hfac adsorbed on Al-terminated θ-CuAl2(001) precovered with 8.2 F per nm², 1.83 nm² cell, hfac: hexafluoroacetylacetonate by optB88-vdW//rev-vdW-DF2 (remark: the same calculation in rev-vdW-DF2 missed its lab check on clean surfaces; the surface itself rearranges; the layer rearranges into a lower form than its reference; an adsorbed state may be short-lived; may include a further rebuilding of the surface) → formation energy (gas-phase reference states: H₂O, CH₄, HF, H₂) 6.25 eV, change in adsorption energy relative to the clean surface (positive = weaker binding) 0.61 eV
protonolysis reaction GeCl₂(OH)₂(g) + H₂O(g) → GeCl(OH)₃(g) + HCl(g) by CCSD(T)//ωB97X-D3(BJ) → ΔH_rxn at 298 K 20.8 kJ mol⁻¹